Calculated properties

orthorhombic CdZn3Te3Se (#25) was studied in MACE-MPA-0 (machine-learned potential), where its bulk modulus equals 43 GPa.